{"formula": "AlN(0001) with adsorbed H", "case": "reaction AlCH3(g) + H* → AlH(CH3)* (insertion in a surface bond) at a surface Al atom, 3/4 ML H, 1.00 nm² supercell", "xc": "transition-state theory on RPBE//r²SCAN+rVV10", "remark": "not checked against measurements", "lg(k/s⁻¹), adsorbed state → TS, at 1100 °C": 8.4, "lg(k/s⁻¹), adsorbed state → TS, at 1350 °C": 9.2, "lg(k/s⁻¹), adsorbed state → TS, at 1600 °C": 9.7}
{"formula": "α-cristobalite SiO2(101) with 4.9 NH2 per nm²", "case": "etch step (*O)2SiF2 + HF(g) + HF(g) → (*O)SiF3 + *OH + HF(g) (HF breaking the Si-O back bond, with a second HF as the proton's relay; once the site has reacted with 1 HF), 1.63 nm² cell", "xc": "transition-state theory on r²SCAN+rVV10", "remark": "this method missed its lab check on barriers; a higher saddle may lie on the way; the surface is metastable, as it has a lower form", "log₁₀[k(25 °C)/s⁻¹] for reaction from the adsorbed complex": -9.0, "log₁₀[k(250 °C)/s⁻¹] for reaction from the adsorbed complex": 0.1, "log₁₀[k(600 °C)/s⁻¹] for reaction from the adsorbed complex": 4.9}